Simulation summary

| formula | space group | system | theory | result |
|---|---|---|---|---|
| AsSbSnSr<sub>2</sub> | P2<sub>1</sub>/m | - | evGW@r²SCAN | calculated smallest direct gap 1.389 eV |
| CoInMg<sub>2</sub>Zn<sub>2</sub> | C2/m | - | PBEsol | density of states within about 0.2 eV of the Fermi level 0.474 states/eV per atom; shear modulus (Hill average) 49.82 GPa; Young's modulus (Hill average) 125.3 GPa; Poisson's ratio (Hill average) 0.258; longitudinal speed of sound in a polycrystal 5.059 km/s; transverse speed of sound in a polycrystal 2.891 km/s |
| Br<sub>3</sub>I<sub>2</sub>InTl<sub>4</sub> | C2/m | - | PBEsol | volume 37 Å³ per atom |
| GaAs | P42/mnm | +1.2% biaxial strain in the (001) plane | Tersoff (force field) | lowest optical phonon at the zone centre (negative if imaginary) 30.66 cm⁻¹ |